Computed values

monoclinic Mg2NiN2 (C2/m) by DFT-r2SCAN → shortest center-to-vertex distance in the Ni coordination polyhedron 1.796 Å, distance from Ni to its farthest first-shell neighbor 1.894 Å